Calculations on tetragonal SrRhGe3 (space group I4mm, tetragonal) with r²SCAN yield a ρ0λ along c of 14.74 10⁻¹⁶ Ω m².
With r²SCAN, we obtain for hexagonal BaZnSn (space group P63/mmc, hexagonal) a ρ0λ along c of 196.6 10⁻¹⁶ Ω m².
Calculations on Ba3In2Zn (space group P4/mmm) with GGA-PBEsol yield a ρ0λ along c of 20.84 10⁻¹⁶ Ω m², a polycrystalline Poisson's ratio ν (Hill average) of 0.264, a longitudinal wave velocity of the polycrystalline aggregate of 2.777 km/s, a polycrystalline transverse sound velocity of 1.573 km/s and a θD^el of 159.5 K.
With GGA-PBEsol, we obtain for alpha-zirconium (space group P63/mmc, hexagonal) a ρ0λ along c of 9.389 10⁻¹⁶ Ω m².
Calculations on trigonal Zr3C2 (space group P-3m1, trigonal) with r²SCAN yield a ρ0λ along c of 32.45 10⁻¹⁶ Ω m².
Calculations on tetragonal Hf3PtCu2 (space group P4/mmm, tetragonal) with r²SCAN yield a ρ0λ along c of 15.38 10⁻¹⁶ Ω m².
With GGA-PBEsol, we obtain for hexagonal BaGeSi (space group P-6m2, hexagonal) a ρ0λ along c of 30.06 10⁻¹⁶ Ω m².
Calculations on rhombohedral Hf2Zr3Rh (space group R-3m, rhombohedral) with r²SCAN yield a ρ0λ along c of 10.64 10⁻¹⁶ Ω m².
Calculations on hexagonal LaNi3Zn2 (space group P6/mmm, hexagonal) with GGA-PBEsol yield a ρ0λ along c of 8.405 10⁻¹⁶ Ω m².
Calculations on rhombohedral MgZn5 (space group R32, rhombohedral) with r²SCAN yield a ρ0λ along c of 7.895 10⁻¹⁶ Ω m².
With r²SCAN, we obtain for tetragonal SrLaSi4 (space group I-4m2, tetragonal) a ρ0λ along c of 35.81 10⁻¹⁶ Ω m².
Calculations on rhombohedral ScTaC2 (space group R-3m, rhombohedral) with r²SCAN yield a ρ0λ along c of 26.91 10⁻¹⁶ Ω m².